DD-PBE0 on HSE06 geometries gives Mg replacing Al next to H at an interstitial site in θ-Al2O3 (charge -1, spin 1/2, on the Al site with 6 O at a mean 1.93 Å, about C1 symmetry, nucleus: Al with 4 O at 1.77 to 1.79 Å and 1 H at 1.99 Å, 1.99 Å from the atom with the most spin) (remark: this charge is never the stable one; the sign means little, as η is near 1) a ²⁷Al CQ of 5.08 MHz.
r²SCAN on HSE06 geometries gives B on Al's site next to interstitial H in wurtzite AlN in P63mc (charge 0, spin 1/2, about Cs symmetry, nucleus: Al with 4 N at 1.88 to 1.92 Å and 1 B at 2.46 Å, 2.46 Å from the atom with the most spin, mean of 2 alike) (remark: this charge is never the stable one) a ²⁷Al CQ of -2.15 MHz and a Voronoi spin population of the atom of 0.055 electrons.